First-principles data

When a sheet of GeSe (+2.4% uniaxial strain along a shortest lattice vector, other dimensions held) is calculated with WC, the IP is 4.6 eV. We ran GLLB-SC on wurtzite AlSb in P6_3mc, no. 186 ([1-100]–[0001] shear strain: +3%) and found that its theoretical energy band gap is 1.9 eV. Measurements on unstrained AlSb (F-43m) find a band gap of 1.6 eV (300 K). When Y3NbO7 in Cmmm, no. 65 (under 20 GPa) is calculated with PW91 (remark: doubtful), the CBM effective mass is 0.91 m₀. We ran PET-OMat-S (machine-learned potential) on Ag3Zn in Pm-3m, no. 221 (in the Pt3Zn lattice) and found that its lowest zone-center optical phonon frequency (negative if imaginary) is 129.2 cm⁻¹. We ran MACE-MPA-0 (machine-learned potential) on KBa2Bi3O9 in P-3m1, no. 164 and found that its ΔEf is -1.8 eV atom⁻¹. We ran DFT (r2SCAN) on TiTaNbN3 in Imm2, no. 44 (+1% uniaxial strain parallel to [010]) and found that its lattice parameter a is 3.055 Å, its unit-cell parameter b is 4.388 Å, its c lattice constant is 9.315 Å, its calculated density is 9.673 g/cm³, its average nearest-neighbor distance is 2.141 Å and its shortest bond length from Ti to its first coordination sphere is 2.078 Å. We ran DFT (LDA) on Fe3CoB2 in Fmm2, no. 42 ((010) biaxial strain, ε = +1.6%) and found that its lattice parameter a is 4.154 Å, its unit-cell parameter b is 6.845 Å, its c lattice constant is 7.113 Å, its calculated density is 8.148 g/cm³, its average nearest-neighbor distance is 2.102 Å and its shortest bond length from B to its first coordination sphere is 2.077 Å. When GaBAsSb in P3m1, no. 156 is calculated with DFT (LDA) (remark: doubtful: the cell is unstable against strain in DFT), the single-crystal elastic constant C11 is 135.1 GPa, the single-crystal elastic constant C12 is 63.77 GPa, the single-crystal elastic constant C13 is 40.15 GPa, the single-crystal elastic constant C33 is 97.43 GPa and the single-crystal elastic constant C44 is -16.53 GPa. When Pb2HfTiO6 in Fm-3m is calculated with SevenNet-l3i5 (machine-learned potential), the bulk modulus is 168 GPa. When ScPb2TaO6 in Pmm2, no. 25 is calculated with DFT (PBEsol), the ΔEf is -2.4 eV atom⁻¹. We ran DFT (PBE) on LuNi5 in P6/mmm, no. 191 ([0001]–[11-20] shear strain: +3.38%) and found that its net spin moment is 0.3 Bohr magnetons per atom. When TiSi in Cmmm, no. 65 ((001) biaxial strain, ε = +1.5%) is calculated with DFT (LDA), the V/N is 14 Å³ per atom.